Calculated properties

CrSi2-type tantalum digermanide, +0.75% (0001) biaxial strain / PW91 / DOS within ~0.2 eV of E_F: 0.377 states/eV per atom / strain energy per atom: 1.866 meV/atom / mean in-plane stress (negative in compression): 2.324 GPa
C1 Ga1 Ge1 Ta1 (R3m) / GGA-PBEsol / DOS within ~0.2 eV of E_F: 0.503 states/eV per atom / mean Fermi velocity ⟨v_F⟩: 4.486 10⁵ m/s